First-principles data

According to r2SCAN ΔSCF on r2SCAN+rVV10 geometries, an F atom (bonded to 3 Mo of the surface) of the adsorbed product of the step WF6 → WF5* + F* on O(2×1)/Mo(110) with threefold-hollow adsorption at θ_O = 0.5 (surface concentration Γ = 0.89 nm⁻²) (remark: its lab check passed, but had no case like this; the product may have lower forms) has a core-level F 1s binding energy (from the Fermi level, calibrated to one measured line) of 684.35 eV.

At the HSE06 hybrid DFT level, a S_O center in InGaZnO4 (P2/m, #10) (Ga and Zn ordered in rows, charge +3, spin 1/2, on the O site with 3 In and 1 Zn at a mean 2.12 Å, about C1 symmetry, nucleus: O with 1 Zn at 2.02 Å, 2 In at 2.16 to 2.20 Å and 1 S at 2.27 Å, 2.27 Å from the atom with the most spin) (remark: this charge is never the stable one) shows a net p spin on the atom (in its PAW sphere) of 0.256 electrons.

At the HSE06 hybrid DFT level, N on Al's site in wurtzite AlN (P63mc) (charge -1, spin 1/2, about Cs symmetry, nucleus: Al with 4 N at 1.86 to 1.90 Å, 5.4 Å from the atom with the most spin, mean of 2 alike) (remark: the isotropic part lacks core polarization) shows a principal ²⁷Al hyperfine value (smallest in size) of 1.67 MHz, a principal ²⁷Al hyperfine value (middle in size) of 1.79 MHz and a principal ²⁷Al hyperfine value (largest in size) of 2.36 MHz.

At the LAK on r2SCAN geometries level, an O atom (bonded to 1 In and 2 Zn; to 2 In and 2 Zn without the defect; 2.78 Å from the defect) at an O vacancy (charge +2; the missing O was bonded to 3 In and 2 Zn; nearest metals Zn at 2.2 Å, In at 2.4 Å, In at 2.4 Å, Zn at 2.4 Å and In at 2.6 Å) in a-InZnO (In:Zn = 1:2) (remark: such values missed their lab check; a learned potential made the glass) shows a quadrupole coupling C_Q of ¹⁷O of -2.39 MHz.

According to DFT (PBEsol), interstitial H at the metastable form of the coincidence interface of C54 TiSi2(001) with N-terminated wurtzite AlN(000-1) (interfacial area of 0.79 nm² per solute, 4:9 surface-cell matching, rotated 0.1°, strains of 2.5% and 1.9% applied to AlN, a the shortest and c the longest lattice axis) (remark: the same calculation in r2SCAN missed its lab check; an idealized interface, with no sites tried inside the AlN; the clean interface may be only metastable; the conductor would break within itself first) has a Rice-Wang change in the work of separation per solute atom (negative if embrittling) (solute on the TiSi2 fracture surface) of -0.04 eV.

According to r2SCAN meta-GGA, an In atom (bonded to 6 O; to 5 O without the defect; 3.84 Å from the defect) at an O vacancy (charge +2; the missing O was bonded to 4 In; nearest metals In at 2.2 Å, In at 2.3 Å, In at 2.3 Å, In at 2.7 Å and In at 3.6 Å) in In2O3 in the amorphous state (remark: not checked against measurements; a learned potential made the glass; includes a lasting rearrangement of the glass; without the cell's charged background, about 0.2 eV higher per unit of positive charge; with the core hole its sign may differ) has an initial-state In 1s binding-energy shift (relative to its element's mean in the defect-free film) of -0.24 eV and an initial-state In 1s binding-energy shift (relative to the same atom without the defect) of 0.01 eV.

At the HSE06 hybrid DFT level, Al on Hf's site next to N on O's site in monoclinic HfO2 (P21/c) (charge +3, spin 1/2, on the O site with 3 Hf at a mean 2.08 Å, about C1 symmetry, nucleus: O with 1 Al at 1.85 Å and 3 Hf at 2.19 to 2.26 Å, 2.61 Å from the atom with the most spin) shows a principal ¹⁷O hyperfine value (smallest in size) of 0.00 MHz, a principal ¹⁷O hyperfine value (middle in size) of -0.08 MHz, a principal ¹⁷O hyperfine value (largest in size) of -6.74 MHz and a core-polarization part of the isotropic ¹⁷O hyperfine coupling of 1.51 MHz.

At the B2GP-PLYP-D3(BJ)//ωB97X-D3(BJ) level, the gas-phase dissociation RuMeCl3 → RuMeCl2 + Cl (remark: not checked against measurements; a ground state's spin is unsure) shows a bond dissociation energy at 0 K of 2.72 eV.

At the DFT (PBEsol) level, the (01-19) surface plane of Ti (P63/mmc, #194) (vicinal to (0001), no surface reconstruction) (remark: not checked against measurements) shows a work function of 4.09 eV. Experiment gives Ti (phase not stated) a work function of 4.16 eV (thermal work function, thermionic).

At the ωB97M-V//ωB97X-D3(BJ) level, gaseous GeCl4(NH3) (name: amminetetrachlorogermanium) shows a Cl 3p share of the extra electron's orbital in the fragmented anion of 53 %, a Ge 4s share of the extra electron's orbital in the fragmented anion of 32 %, a Ge 4p share of the extra electron's orbital in the fragmented anion of 10 % and a root-mean-square radius of the extra electron's orbital in the fragmented anion of 2.3 Å.

At the HSE06 hybrid DFT level, cubic YSn3 (r2SCAN-optimized geometry) shows a product ρλ of resistivity and mean free path (constant mean free path) of 9.12 ×10⁻¹⁶ Ω m².

According to r2SCAN meta-GGA, the H_i-Pt_Si associate in diamond cubic Si (charge 0, Cs symmetry, local vibrational mode: the 3rd highest of 3, a bend or wag of H across its bond to Pt) has an isotope shift of the harmonic wavenumber (³⁰Si in place of ²⁸Si at a nearby Si) of -0.6 cm-1.

At the DFT-LDA level, an anatase TiO2 supercell of 8 formula units with 2 Ti replaced by Al and 2 Li added interstitially (most stable of the configurations tested, unstressed P-4m2 structure, axes as in ideal anatase with a ≤ b, single-domain constant-strain values at 0 K) (remark: the same calculation in r2SCAN+rVV10 missed its lab check) shows a permittivity between fields of ±1 MV/cm (along b) of 59.3, a polarization induced by 1 MV/cm (along b) of 5.16 μC/cm² and an energy density stored at 1 MV/cm (along b) of 2.49 J/cm³.

According to rev-vdW-DF2, the band of the N-H stretch of weakly hydrogen-bonded NH bonded to two Si (one mode per cell) at the reacting site after the step N-H* + SiH3(NiPr2) → N-SiH3* + HNiPr2 on β-phase Si3N4 (0001) surface with areal densities of 6.0 NH2/nm² and 6.0 NH/nm² (simulation cell of 1.5 nm²) (remark: not checked against measurements; the product may have lower forms) has an infrared intensity (per cell, field normal to the surface) of 14 km/mol.

At the RPBE//rev-vdW-DF2 level, the reaction Ru(acac)2(CO)2* + H* → Ru(acac)(CO)2* + Hacac* on Al-terminated RuAl(100) (Hacac: acetylacetone (enol), acac: acetylacetonate) (remark: this method puts whole depositions too far uphill) shows a reaction energy (each species adsorbed separately) of -2.17 eV.

At the HSE06 + Boltzmann transport with a constant mean free path level, SrCu2Ge2 (I4/mmm, #139) (r2SCAN-optimized geometry) (remark: the same calculation in r2SCAN missed its lab check) shows an apparent carrier density from the size of the mean Hall coefficient at 295 K of 12.7 ×10²² cm⁻³ and a Hall mobility at 295 K per nm of mean free path of 0.380 cm²/(V s).

According to RPBE on rescaled r2SCAN geometries (VASP), Nb substituting for Sc at the (111) coherent twin boundary in Al3Sc (Pm-3m, #221) (twinned by reflection) (remark: not checked against measurements; the reference site may not be converged) has a segregation energy (on the site nearest the fault plane, negative if bound) of 0.084 eV and a segregation energy (on the lowest site near the fault, negative if bound) of 0.005 eV.

At the DFT (PBEsol) level, O interstitial at the asymmetric Σ75 (3 -4 0)/(2 -11 10) grain boundary in fcc Cu (misorientation 52.2°) (site no. 31 of 96 in order of increasing energy from a machine-learning potential, 1.04 solutes per nm²) (remark: not checked against measurements) shows a segregation energy from its most stable site in bulk Cu (negative if bound) of -0.87 eV.

According to PBE0-D3(BJ), the gas-phase reaction As(iPr)3 → AsH(iPr)2 + propene (remark: not checked against measurements) has a reaction enthalpy at 298 K of 97.4 kJ/mol and a reaction entropy at 298 K and 1 bar of 187 J/(mol K).

At the B2GP-PLYP-D3(BJ)//ωB97X-D3(BJ) level, gaseous Se(NCO)2 (name: bis(isocyanato)selenium) (remark: not checked against measurements) shows a vertical ionization energy of 9.17 eV, an adiabatic ionization energy of 8.76 eV, a vertical electron affinity of 0.20 eV, an adiabatic electron affinity of 2.31 eV and an anion vertical detachment energy of 3.87 eV.

At the PBE0-D3(BJ)//ωB97X-D3(BJ) level, the unimolecular decomposition of RuF3(OH)(g) to RuF2(OH)(g) and F(g) (remark: not checked against measurements; a ground state's spin is unsure) shows a bond dissociation energy at 0 K of 3.47 eV.

According to ωB97M-V//r2SCAN+rVV10, the reaction ZnEt2 → ZnEt* + Et* (ZnEt2 = diethylzinc) on amorphous Al2O3 with 7.2 OH/nm² (supercell area of 1.11 nm²) (remark: r2SCAN+rVV10 missed its lab check on barriers; a higher saddle may lie on the way; a lower path may exist; one patch of a glass that a learned potential made; other bonds change too; the slab has a lower form) has an activation barrier (from the adsorbed state) of 1.25 eV and a transition-state energy (relative to the separated reactants) of 0.10 eV.

At the RPBE-D3//r2SCAN+rVV10 level, Ru(EtCp)2 adsorbed on 4H-SiC(0001), with one OH on each top Si atom (1.02 intact molecules per nm²) (remark: not checked against measurements; an idealized termination) shows an adsorption energy (negative if bound) of -0.73 eV.

At the CCSD(T)//ωB97X-D3(BJ) level, the gas-phase dissociative electron attachment e⁻ + HfCp(NH2) → HfCp + NH2⁻ (remark: not checked against measurements; spin-contaminated) shows a thermochemical threshold energy at 0 K of 3.66 eV.

At the transition-state theory on HSE06-D3(BJ)//r2SCAN+rVV10 level, the reaction O-H* + Ti(NMe2)4 → O-Ti(NMe2)3* + HNMe2 (Ti(NMe2)4 = tetrakis(dimethylamido)titanium) on amorphous SiO2 with 4.1 OH/nm² (10 Pa gas pressure, 1.45 nm² cell) (remark: r2SCAN+rVV10 missed its lab check on sticking probabilities; a higher saddle may lie on the way; an unconfirmed saddle; one patch of a glass that a learned potential made; the saddle may be that of another motion; the slab has a lower form; with estimated vibrations) shows a log10 of the rate constant of the reaction from the adsorbed state in s⁻¹ (250 °C) of 9.9, a log10 of the reverse rate constant in s⁻¹ (250 °C) of 10.8 and a log10 of the reaction probability per collision (250 °C) of 0.0.

According to r2SCAN meta-GGA, C solute at the Σ9(114)[1-10] STGB in fcc Rh (most favorable interstitial site, 1 solute per 1.23 nm² of boundary) (remark: this method missed its lab check) has a segregation energy from an interstitial site in bulk Rh (negative if bound) of -0.56 eV.

According to r2SCAN-D4//ωB97X-D3(BJ), the gas-phase dissociative electron attachment e⁻ + GaFCl → GaF + Cl⁻ (remark: not checked against measurements) has a thermochemical threshold energy at 0 K of -1.49 eV.

According to RPBE//rev-vdW-DF2, the reaction CHCHCHCHC* → CHCHCHC* + CH* on Ru(0001) has an activation barrier from the adsorbed reactant of 1.14 eV.

According to r2SCAN meta-GGA, V_O defect in the interface region of a-Al2O3 on a-In3GaZn2O8 (1.3 Å into the amorphous In3GaZn2O8 from interface 1, total charge +1, reaction: H in the O vacancy → the vacancy + H on a nearby anion) (remark: one path at one site in one model; only H's modes are counted; not checked against measurements) has a zero-point correction to the forward barrier (with hydrogen) of -0.054 eV, a zero-point correction to the forward barrier (with deuterium) of -0.038 eV, a zero-point correction to the reverse barrier (with hydrogen) of -0.146 eV, a zero-point correction to the reverse barrier (with deuterium) of -0.103 eV, a zero-point correction to the reaction energy (with hydrogen) of 0.092 eV and a zero-point correction to the reaction energy (with deuterium) of 0.065 eV.

According to optB86b-vdW on r2SCAN geometries, a Cu_Nb center in NbB2 (P6/mmm, #191) (remark: not checked against measurements) has a solution energy (against bulk Cu and bulk Nb) of 2.72 eV.

At the optB88-vdW//r2SCAN+rVV10 level, the reaction HfCpCl3 → Hf(C5H5)Cl2* + Cl* (HfCpCl3 = trichloro(cyclopentadienyl)hafnium) on bare (111) face of platinum (supercell area of 1.07 nm²) (remark: r2SCAN+rVV10 missed its lab check on barriers; its electronic state is in doubt) shows an activation barrier (from the adsorbed state) of 0.21 eV and a transition-state energy (relative to the separated reactants) of -1.31 eV.

At the B2GP-PLYP-D3(BJ)//ωB97X-D3(BJ) level, the electron-impact fragmentation of MoH(CO)3 gas into the cation Mo(CO)3⁺ and the atomic anion H⁻ (remark: not checked against measurements) shows a thermochemical threshold energy at 0 K of 9.25 eV.